Calculated properties

crystal	functional	remark	result
two-layer AlS	r2SCAN+rVV10	this method failed a lab check: work of separation	reversible work of separation per unit interface area 0.228 J/m^2
tetragonal GeO2 (101)/trigonal SrGeTeO6 (11-20) junction, lattice match 2	r2SCAN+rVV10	-	work of separation (WoS) 1.44 J/m^2; minimum interfacial distance 1.81 Å; dipole-induced potential shift at the interface 0.717 eV
cubic NaCl (100)/cubic CsAu (110) junction, lattice match 3	r2SCAN+rVV10	-	work of separation (WoS) 0.260 J/m^2; minimum interfacial distance 3.17 Å; dipole-induced potential shift at the interface 0.196 eV
Fm-3m BaS(100) on F-43m ScAuSn(100)	r2SCAN+rVV10	-	work of separation (WoS) 1.08 J/m^2; minimum interfacial distance 2.82 Å; dipole-induced potential shift at the interface -2.23 eV
hexagonal HfB2 (0001)/hexagonal Hf (0001) junction	r2SCAN+rVV10	-	work of separation (WoS) 8.38 J/m^2; minimum interfacial distance 2.50 Å; junction contact potential 1.59 eV
B1 LiF (100)/cubic AlP (110) junction, lattice match 2	r2SCAN+rVV10	-	work of separation (WoS) 0.471 J/m^2; minimum interfacial distance 1.81 Å; dipole-induced potential shift at the interface -2.63 eV
interface between Ce (001) and KMgF3 (110)	r2SCAN+rVV10	this method failed a lab check: a work of adhesion's change between two substrates	interfacial cleavage energy 0.870 J/m^2; work of adhesion (capped at twice the metal surface energy) 0.866 J/m^2; wetting angle 114 °
body-centered cubic K (111)/face-centered cubic Au (111) junction	r2SCAN+rVV10	-	work of separation (WoS) 1.31 J/m^2; minimum interfacial distance 3.06 Å; junction contact potential -2.96 eV